Simulation summary

compound & symmetry & system & theory & isotropic ¹³C hyperfine coupling a [MHz] & axial ¹³C hyperfine coupling b (A∥ = a + 2b) [MHz] & net spin on the atom (in its Voronoi cell) [electrons] \\
\hline
cubic diamond (C) & - & Mo at a substitutional site, charge -1, spin 1/2, about D2d symmetry, nucleus: C with 4 C at 1.53 to 1.55 Å, 4.38 Å from the atom with the most spin, mean of 4 alike & PBEsol on HSE06 geometries & 3.74 & 0.26 & 0.001 \\
4H-SiC & P63mc & Sc on Si's site next to Si on C's site, 4H polytype, charge 0, spin 1/2, on the quasi-cubic site of C and the quasi-cubic site of Si, about C3v symmetry, nucleus: C with 4 Si at 1.86 to 1.89 Å, 3.18 Å from the atom with the most spin, mean of 6 alike & HSE & -1.34 & -0.19 & -0.001 \\